r2SCAN gives interstitial K at the perfect 60° dislocation in Si (Fd-3m) (Burgers vector 1/2⟨110⟩, line along ⟨110⟩, glide plane (111), core structure: glide set, with a 5/7 ring and its core atoms paired along the line, one defect per 15.4 Å of line) a distance from K to its nearest atom (at the core, charge +1) of 3.03 Å, a Löwdin charge of K (at the core, charge +1) of 0.82 e, a distance of its best site from the core's centre (charge +1) of 0.3 Å and an excess Voronoi volume of its best site in the clean core (charge +1) of 4.3 %.